First-principles data

[r²SCAN+SOC] InAu2Th (Fm-3m), (110) surface, 7.5 Å slab: calculated electronic band gap = 0.00 eV
[DFT (PBEsol)] SrZn3Ga (I4mm): density of states within about 0.4 eV of the Fermi energy = 0.440 states/eV per atom
[DFT (PBEsol)] Ga2PtLa (Cmcm): density of states within about 0.2 eV of the Fermi energy = 0.663 states/eV per atom, shear modulus (VRH average) = 33.52 GPa, modulus of elasticity (Hill average) = 90.61 GPa, Poisson's ratio ν_H in the Hill approximation = 0.351, isotropic aggregate V_P = 3.933 km s⁻¹, S-wave velocity of the polycrystalline material = 1.882 km s⁻¹
[DFT (PBEsol)] ZnCdMg2Te4 (Cm), substitutional phosphorus impurity at the tellurium site (next to 2 Cd, 1 Mg and 1 Zn), on 1 of 16 sublattice sites: a-axis lattice constant = 16.63 Å, length of lattice vector b = 4.402 Å, lattice parameter c = 7.778 Å, avg. dopant–NN distance (4 neighbors) = 2.466 Å, change in average atomic volume = -2.220 %
[HSE06 hybrid DFT] Au2SrGe2 (P4/nmm), (110) surface, 4.4 Å slab (remark: doubtful): density of states within about 0.2 eV of the Fermi energy = 0.379 states/eV per atom
[r2SCAN meta-GGA] Ti3Ir2CuGaAl2 (Amm2): density of states within about 0.2 eV of the Fermi energy = 0.414 states/eV per atom
[BEEF-vdW] CuPd6Nb (P4/mmm), substitutional cobalt impurity at the copper site, on 1 of 4 sublattice sites: density of states within about 0.4 eV of the Fermi energy = 0.779 states/eV per atom, spin polarization around the Fermi energy = -12.40 %, net magnetic moment of the simulation cell (spin only) = 2.979 μB, largest on-site spin moment = 2.139 μB
[MS1] beta-aluminum titanate, substitutional nickel impurity at the aluminum site, Ni doping level: 8.33% (remark: doubtful: the result may owe much to the strain of another method's geometry): largest on-site spin moment = 0.902 μB